Crystal	Method	Valence band offset ΔEv (positive if lower in the substrate) [eV]	Conduction band offset ΔEc (positive if lower in the substrate) [eV]
MgSe(100)/hexagonal GaN(11-20) heterojunction	r2SCAN+rVV10 with HSE06 band edges	0.511	-0.152